Computed values

According to BEEF-vdW, C3 I1 N1 (space group #11) has a V/N of 25.2 Å³ per atom.
At the DFT-r2SCAN level, Cu1 Mo1 (space group #59) (at the lattice parameters of TaCu) shows a calculated band gap of 0.00 eV.